substitutionally Mo-doped Zn2SnO4 (P4122) (12.5% of Zn sites, 3.1×10²¹ cm⁻³), periodic array of neutral dopants, site beside 6 O, at the undoped r2SCAN lattice, no spin-orbit coupling / TASK on r2SCAN geometries (remark: not checked against measurements; the valence band edge is ill-defined) / mean energy of the minority-spin Mo d level in the conduction band above the valence band edge 5.43 eV / onset of the minority-spin Mo d-derived conduction-band states above the VBM 4.86 eV / upper band edge of the Mo d level (minority spin) in the CB above the VB edge 5.91 eV / occupancy f of the Mo-d level in the CB (minority spin) 0.0 % / Mo character of the minority-spin Mo d resonance in the conduction band 68 %